Computed values

vdW-DF2 run on SiH4 adsorbed on the clean Mo(110) surface, molecularly adsorbed at 0.89 per nm² (remark: partly dissociated, with a bond stretched by over 18%; at best metastable, as a reacted form is lower in r2SCAN+rVV10) finished: shortest bond from adsorbate Si to surface Mo = 2.58 Å